Simulation summary

Within r2SCAN+rVV10, rhombohedral AgUSe3 (silver uranium selenide) [#148] is found to have a U–Se nearest-neighbor distance of 2.75 Å and an Ag–Se nearest-neighbor distance of 2.77 Å. hexagonal Pt9Ga3B4 (platinum gallium boride) [#190] was studied in r²SCAN, where its ρλ along the worst axis equals 38.9 ×10⁻¹⁶ Ω m². Within r2SCAN+rVV10, triclinic C18H22Br4Hg2S2 [#2] is found to have an E(VB) − E(VB−1) of 0.02 eV. Within r²SCAN, monoclinic Ag2PbSnF8 (silver lead tin fluoride) [#10] is found to have a mean atomic volume of 15.2 Å³ per atom. rhombohedral Mg2Al3Sn intermetallic [#166] was studied in r²SCAN, where its density of states at the Fermi level with spin-orbit coupling equals 0.42 per eV per atom. triclinic La3PdAg intermetallic [#2] was studied in r²SCAN, where its ⟨V_Bader⟩(La) equals 27.7 Å^3, its ⟨V_Bader⟩(Pd) equals 29.4 Å^3 and its ⟨V_Bader⟩(Ag) equals 32.5 Å^3. orthorhombic La2Pt4Al5 intermetallic [#69] was studied in r²SCAN, where its free-carrier plasma frequency equals 3.62 eV, its vF,rms equals 5.33 ×10⁵ m/s, its ρ0λ product equals 21.1 ×10⁻¹⁶ Ω m², its smallest intraband plasma frequency equals 2.81 eV, its plasma frequency along the direction where it is highest equals 4.12 eV and its resistivity × MFP along the best axis equals 17.7 ×10⁻¹⁶ Ω m². tetragonal Nb2CrRh9 intermetallic [#123] was studied in r²SCAN, where its main component Vzz of the EFG tensor at Nb equals -0.65 ×10²¹ V/m², its EFG asymmetry (Nb) equals 0.00, its Nb NQCC (absolute value) equals 5.06 MHz, its max. NQR freq. (Nb) equals 0.844 MHz, its main component Vzz of the EFG tensor at Cr equals 0.74 ×10²¹ V/m² and its EFG asymmetry (Cr) equals 0.00. Within r2SCAN+U shifted to the HSE06 gap, Na3Zn2NiF9 [P-3m1] is found to have a refractive index in the long-wavelength limit of 1.44, an electronic contribution to the dielectric constant of 2.07, a real part of the complex refractive index at 589 nm of 1.45, a Δn (long-wavelength limit) of 0.001, a Δn at 589 nm of 0.001 and an Abbe number (νd) of 70. monoclinic Rb3Dy2ErS6 (rubidium dysprosium erbium sulfide) [#12] was studied in r2SCAN+rVV10, where its CBM effective mass equals 0.53 m₀. Within r²SCAN, hexagonal Mg3Pt intermetallic [#194] is found to have an elastic stiffness C11 of 120 GPa, an elastic stiffness C12 of 68.7 GPa, an elastic stiffness C13 of 42.8 GPa, an elastic stiffness C33 of 141 GPa and an elastic stiffness C44 of 16.6 GPa. Within r2SCAN+rVV10, Rb2PdI3Br [Amm2] is found to have an E_f of -1.14 eV atom⁻¹. rhombohedral FeCu4 intermetallic [#166] was studied in r²SCAN, where its Cu–Cu nearest-neighbor distance equals 2.53 Å and its Fe–Fe nearest-neighbor distance equals 2.53 Å. Within HSE, monoclinic C9H15GdO12 [#9] is found to have a calculated band gap of 4.20 eV. Within r²SCAN, orthorhombic Zr3InN (zirconium indium nitride) [#47] is found to have a 400–700 nm absorption cross section per volume of a sphere in water in the small-particle limit of 15 μm²/μm³ and a 700–1350 nm absorption cross section per volume of a sphere in water in the small-particle limit of 5.2 μm²/μm³. monoclinic EuAt2·2H2O [#15] was studied in r2SCAN shifted to the HSE06 gap, where its direct-transition absorption onset at α = 1 × 10⁴ cm⁻¹ equals 3.87 eV, its calculated absorption onset relative to the band gap equals 1.02 eV, its direct-transition absorption onset at α = 10 × 10⁴ cm⁻¹ equals 4.25 eV, its absorption coefficient at 589 nm from direct transitions equals 0.00 per μm and its ideal solar cell efficiency for a 0.5 μm thick absorber with direct absorption only equals 0.6 %.